We ran r2SCAN+rVV10 on the reaction CoCp2 → C10H9Co* + H* (by C-H scission; CoCp2 = bis(cyclopentadienyl)cobalt) on bare W(110) slab (supercell area of 1.13 nm²) and found that its Bader partial charge on the reacting W atom in the transition-state structure is 0.34 e, its Bader partial charge on the reacting C atom in the transition-state structure is -0.50 e and its Bader partial charge on the reacting H atom in the transition-state structure is 0.01 e.